Simulation summary

LAK ΔSCF on r²SCAN geometries predicts that an O atom (neighbours In at 2.02 Å (which has 4 O), In at 2.12 Å (5 O), In at 2.13 Å (6 O); 3.0 Å from the defect) at an O vacancy holding one H (charge +1; as H on metal; the missing O was bonded to 3 In and 1 Ga; nearest metals In at 2.0 Å, In at 2.4 Å, Ga at 2.5 Å, In at 2.6 Å and In at 2.8 Å) in amorphous In-Ga oxide (In:Ga = 3:1) (remark: not checked against measurements; a learned potential made the glass; includes a lasting rearrangement of the glass; without the cell's charged background, about 0.2 eV higher per unit of positive charge) has an O 1s binding energy relative to the average for oxygen in the defect-free film of -0.39 eV.